Simulation summary

formula & functional & remark & result \\
\hline
P6/mmm YCu5(10-10) on Pbca HfO2(010) & r²SCAN+rVV10 & this method failed a lab check: work of separation & work of separation 1.92 J/m² \\
Bi(0001) on Ta3N5(110) (pseudobrookite structure) & r²SCAN+rVV10 & this method failed its lab check & work of separation 0.48 J/m²; work of adhesion (at most twice the metal's surface energy) 0.48 J/m² \\
Y2O3(110) on top of c-BN(110) & r²SCAN+rVV10 & - & work of separation 1.79 J/m²; shortest distance across 1.48 Å; interface dipole -3.15 eV \\
NiO(100) on top of Sr3As4(110) & r²SCAN+rVV10 & - & work of separation 0.86 J/m²; shortest distance across 2.50 Å; interface dipole 0.35 eV \\
BiOF(001) on top of CaHCl(001) & r²SCAN+rVV10 & - & work of separation 0.49 J/m²; shortest distance across 2.74 Å; interface dipole -1.06 eV \\
cubic LaAlO3(110) on top of cubic GeTe(110) & r²SCAN+rVV10 & - & work of separation 0.45 J/m²; shortest distance across 1.99 Å; interface dipole -0.71 eV \\
Fm-3m VN(100) on Fddd TiSi2(111) & r²SCAN+rVV10 & - & work of separation 1.25 J/m²; shortest distance across 1.78 Å; contact potential -0.88 eV \\
LiZn(100) on top of PbS(100) & r²SCAN+rVV10 & this method failed a lab check: work of separation & work of separation 0.98 J/m² \\
Re(0001)/PtSi(011) interface & r²SCAN+rVV10 & - & work of separation 3.46 J/m²; work of adhesion (at most twice the metal's surface energy) 3.46 J/m²; contact angle 86 degrees; spacing 1.92 Å \\
BeO(10-10) on top of AlGaN2(010) [wurtzite (10-10)] & r²SCAN+rVV10 & - & work of separation 0.97 J/m²; shortest distance across 1.70 Å; interface dipole -0.02 eV \\
TiAlN2(001) [rock salt (100)] on top of cubic ZnS(110) & r²SCAN+rVV10 & this method failed a lab check: work of separation & work of separation 0.91 J/m² \\
R-3 Mo3Te4(01-12) on F-43m BN(110) & r²SCAN+rVV10 & this method failed a lab check: work of separation & work of separation 0.24 J/m² \\
Ti(10-10) on top of Ag2F(01-11) & r²SCAN+rVV10 & - & work of separation 3.90 J/m²; shortest distance across 1.99 Å; contact potential -0.82 eV \\
P-4m2 AlInAs2(001) [zincblende (100)] on C2/m Al2O3(100) & r²SCAN+rVV10 & - & work of separation 0.50 J/m²; shortest distance across 2.41 Å; interface dipole 0.55 eV \\
Ti(0001) on Al-ended V2AlC(0001) (211 MAX structure) & r²SCAN+rVV10 & this method failed its lab check & work of separation 4.40 J/m²; work of adhesion (at most twice the metal's surface energy) 4.40 J/m²; contact angle 34 degrees \\
ZnSnAs2(101) on top of CdSnAs2(101), lattice match 3 & r²SCAN+rVV10 & - & work of separation 1.41 J/m²; shortest distance across 2.48 Å; interface dipole 0.18 eV \\
MnF2(100) on top of PbS(110) & r²SCAN+rVV10 & - & work of separation 0.45 J/m²; shortest distance across 2.35 Å; interface dipole 1.28 eV \\
Zr9S2(001) on top of NiSb2(101) & r²SCAN+rVV10 & - & work of separation 3.10 J/m²; shortest distance across 2.60 Å; contact potential -1.12 eV \\
MgSe(100) on top of As2Te3(001) & r²SCAN+rVV10 & - & work of separation 0.36 J/m²; shortest distance across 2.89 Å; interface dipole 0.07 eV \\
Pbcn CaB2O4(001) on R-3m RbErS2(10-14) & r²SCAN+rVV10 & - & work of separation 0.55 J/m²; shortest distance across 2.27 Å; interface dipole -0.58 eV \\
VIr3(100) on top of MgCN2(01-12) & r²SCAN+rVV10 & this method failed a lab check: work of separation & work of separation 1.24 J/m² \\
Pm-3m LaPd3(100) on I41/a HfGeO4(001) & r²SCAN+rVV10 & this method failed a lab check: work of separation & work of separation 1.81 J/m² \\
LaNi2(111) on top of PrB6(111) & r²SCAN+rVV10 & - & work of separation 2.17 J/m²; shortest distance across 2.02 Å; contact potential -0.87 eV \\
F-43m InSb(110) on Cmcm BaZnOS(110) & r²SCAN+rVV10 & - & work of separation 0.87 J/m²; shortest distance across 2.20 Å; interface dipole 0.55 eV \\
Ca2Sn(100) on top of B6O(10-11) & r²SCAN+rVV10 & - & work of separation 2.37 J/m²; shortest distance across 2.14 Å; interface dipole -2.73 eV \\
MoP(0001) on top of 6H SiC(0001)B & r²SCAN+rVV10 & this method failed a lab check: work of separation & work of separation 5.17 J/m² \\
ZrB12(100) on top of Cs2Se3(010) & r²SCAN+rVV10 & this method failed a lab check: work of separation & work of separation 0.74 J/m² \\
Pmmn TaNi3(010) on P-6m2 LiPd(10-10) & r²SCAN+rVV10 & - & work of separation 3.82 J/m²; shortest distance across 2.28 Å; contact potential -0.04 eV \\
rhombohedral GeTe(11-20) on top of NiO(100) & r²SCAN+rVV10 & - & work of separation 0.75 J/m²; shortest distance across 2.62 Å; interface dipole -0.01 eV \\
WTe2(001) on top of NdHg(111) & r²SCAN+rVV10 & - & work of separation 1.15 J/m²; shortest distance across 2.99 Å; contact potential 2.00 eV \\
NdAlO3(10-14) on top of Si3Ge(112) [diamond structure (110)] & r²SCAN+rVV10 & - & work of separation 1.87 J/m²; shortest distance across 1.75 Å; interface dipole -1.72 eV \\
BaZnOS(010) on top of RuAl2(001) & r²SCAN+rVV10 & - & work of separation 0.97 J/m²; shortest distance across 2.42 Å; interface dipole -1.05 eV \\